First-principles data

monoclinic HfO2, substitutional Sc on the Hf site complexed with substitutional W on the Hf site, charge -1, spin 1, about C1 symmetry, nucleus: Hf with 7 O at 2.05 to 2.25 Å, 3.41 Å from the atom with the most spin
functional: HSE
remark: hardly checked against measurements for such a metal; the isotropic part lacks core polarization
principal ¹⁷⁷Hf hyperfine value (smallest in size): 7.84 MHz
principal ¹⁷⁷Hf hyperfine value (middle in size): 8.34 MHz
principal ¹⁷⁷Hf hyperfine value (largest in size): 8.85 MHz

cubic Y2O3 (Ia-3, #206), substitutional Hf on the Y site complexed with substitutional N on the O site, charge -1, spin 1/2, on the Y site with 6 O at a mean 2.28 Å, about C1 symmetry, nucleus: Hf with 1 N at 2.03 Å and 5 O at 2.09 to 2.35 Å, part of the defect, 3.58 Å from the atom with the most spin
functional: HSE
remark: hardly checked against measurements for such a metal; the isotropic part lacks core polarization
principal ¹⁷⁷Hf hyperfine value (smallest in size): 10.3 MHz
principal ¹⁷⁷Hf hyperfine value (middle in size): 10.6 MHz
principal ¹⁷⁷Hf hyperfine value (largest in size): 10.8 MHz

α-Al2O3 (R-3c), Hf on Al's site next to interstitial H, charge +1, spin 1/2, about C1 symmetry, nucleus: Hf with 1 H at 1.92 Å and 6 O at 1.99 to 2.11 Å, part of the defect, 1.92 Å from the atom with the most spin
functional: HSE
remark: this charge is never the stable one; the isotropic part lacks core polarization
principal ¹⁷⁷Hf hyperfine value (smallest in size): 36.8 MHz
principal ¹⁷⁷Hf hyperfine value (middle in size): 37.8 MHz
principal ¹⁷⁷Hf hyperfine value (largest in size): 84.1 MHz

HfSiO4 (I41/amd), F on O's site next to F on O's site, charge +1, spin 1/2, about C2 symmetry, nucleus: Hf with 8 O at 2.11 to 2.31 Å, 5.52 Å from the atom with the most spin, mean of 2 alike
functional: HSE
remark: this charge is never the stable one; the isotropic part lacks core polarization
principal ¹⁷⁷Hf hyperfine value (smallest in size): 2.15 MHz
principal ¹⁷⁷Hf hyperfine value (middle in size): 2.17 MHz
principal ¹⁷⁷Hf hyperfine value (largest in size): 2.51 MHz

HfZrO4 (Pc, #7), substitutional Sr on the Hf site complexed with substitutional Y on the Hf site, polar orthorhombic phase, Hf and Zr in alternate (001) planes, charge 0, spin 1/2, about C1 symmetry, nucleus: Hf with 7 O at 1.96 to 2.25 Å, 3.14 Å from the atom with the most spin
functional: HSE
remark: a lower, rearranged state exists; the isotropic part lacks core polarization
principal ¹⁷⁷Hf hyperfine value (smallest in size): -5.30 MHz
principal ¹⁷⁷Hf hyperfine value (middle in size): -5.37 MHz
principal ¹⁷⁷Hf hyperfine value (largest in size): -5.75 MHz